HSE06 run on CrNa3Cl6 (space group P-31c), bromine incorporated on the chlorine sublattice, 1-in-24 replacement finished: theoretical largest Eg near the Fermi energy = 4.046 eV, theoretical electronic gap between occupied and empty levels = 4.046 eV, net spin magnetization integrated over the cell = 12 μ_B, largest local magnetic moment (spin contribution) = 2.898 μ_B